Computed values

Compound & Case & Method & Remark & Result \\
\hline
clean cobalt (0001) surface & reaction MoO2Cl2 → MoO2Cl* + Cl* at a full inhibitor layer of aniline (bound by aniline → C6H6N* + ½ H2; 2.0 per nm²), 1.47 nm² supercell, gas pressure 10 Pa & transition-state theory on optB88-vdW//r2SCAN+rVV10 & not checked against measurements; a higher saddle may lie on the way; from a constrained structure, not a true saddle; the inhibitors move aside, over an unknown barrier; with estimated vibrations & base-10 logarithm of the reverse rate coefficient in s⁻¹ at 400 °C 11.5; log10(r_fwd / s⁻¹) per site at 400 °C, reverse reaction neglected 4.2 \\
GaN(112̄0) clean surface & reaction Zn (adatom) + Ga (top layer) → Zn (top layer) + Ga (adatom) (an adatom's exchange into the top layer), 1.14 nm² surface cell & transition-state theory on RPBE//r2SCAN+rVV10 & not checked against measurements & decadic logarithm of the kinetic constant for passing over the barrier, k in s⁻¹, at 700 °C 4.3; decadic logarithm of the kinetic constant for passing over the barrier, k in s⁻¹, at 900 °C 5.8; decadic logarithm of the kinetic constant for passing over the barrier, k in s⁻¹, at 1100 °C 6.9 \\
interstitial hydrogen near the Si₄O₅N₂/Si(001) heterointerface & depth 0.1 Å in Si (interface 1), bonded to 1 N in charge state +1 and to 1 Si in charge state -1 & hybrid DFT (HSE06) & one site in one model & M_tot (spin) for charge state 0 1 Bohr magnetons; shortest interatomic distance from the H atom to a bonded neighbour, Si, charge state 0 1.491 Å; intrinsic atomic orbital (IAO) partial charge of H in charge state 0 -0.13 e; largest atomic Hirshfeld spin population, on Si, charge state 0 0.39 Bohr magnetons \\
(110) face of silicon in which every outermost atom carries one hydrogen atom & SiHCl3 adsorbed, 1.25 nm² supercell & transition-state theory on optB88-vdW//r2SCAN+rVV10 & not checked against measurements & log10 of the first-order rate constant for molecular desorption in s⁻¹ at 150 °C 12.2; log10 of the first-order rate constant for molecular desorption in s⁻¹ at 250 °C 12.9 \\